First-principles data

When a Ta substitutional on Ga in wurtzite GaN in P63mc (charge +1, spin 1/2, about Cs symmetry, nucleus: Ga with 4 N at 1.93 to 1.97 Å, 3.28 Å from the atom with the most spin, mean of 2 alike) is calculated with DFT-HSE06 (remark: the isotropic part lacks core polarization), the principal value of A(⁶⁹Ga) closest to zero is 42.0 MHz, the gallium-69 hyperfine parameter along the principal axis of second-strongest coupling is 43.1 MHz and the ⁶⁹Ga principal hyperfine coupling constant (largest in magnitude) is 48.9 MHz. When the As vacancy paired with a Si substitutional on As in zincblende GaAs (charge -1, spin 1/2, about C1 symmetry, nucleus: Ga with 3 As at 2.51 to 2.65 Å and 1 Ga at 2.90 Å, 3.57 Å from the atom with the most spin) is calculated with DFT-HSE06 (remark: this charge is never the stable one; the isotropic part lacks core polarization), the principal value of A(⁶⁹Ga) closest to zero is 239 MHz, the gallium-69 hyperfine parameter along the principal axis of second-strongest coupling is 247 MHz and the ⁶⁹Ga principal hyperfine coupling constant (largest in magnitude) is 269 MHz. When a Ti substitutional on Ga paired with an Al substitutional on Ga in monoclinic Ga2O3 (charge 0, spin 1/2, on the Ga site with 6 O at a mean 2.00 Å and the Ga site with 6 O at a mean 2.00 Å, about C1 symmetry, nucleus: Ga with 4 O at 1.83 to 1.87 Å, 3.44 Å from the atom with the most spin) is calculated with DFT-HSE06 (remark: rough, as it's sensitive to the k-mesh; the isotropic part lacks core polarization), the principal value of A(⁶⁹Ga) closest to zero is 9.38 MHz, the gallium-69 hyperfine parameter along the principal axis of second-strongest coupling is 9.64 MHz and the ⁶⁹Ga principal hyperfine coupling constant (largest in magnitude) is 11.3 MHz.